Simulation summary

formula, system, theory, remark, result
bare W(110), "surface W atom (bonded to 10 W, and to Cl and Al of the adsorbate; 0.1 Å above the adsorbate-free surface's top heavy atom; one of 2 alike) beside intact adsorbed AlCl3, coverage 0.88 per nm²", r2SCAN on r2SCAN+rVV10 geometries, "at best metastable, as a reacted form is lower", "Bader charge of W (ground state) 0.14 e; Bader charge of W (with the core hole, counting its charge) -0.45 e"
hafnon (HfSiO4), "Fe replacing Hf, N↑ − N↓ equivalent to 7 μB at q = +1 and 6 μB at q = 0, higher-lying local minimum at q = 0", hybrid DFT (HSE06), -, mass-weighted displacement ΔQ between the charge states (+1/0) 4.04 amu^½ Å; largest displacement of an atom between the charge states (+1/0) 0.41 Å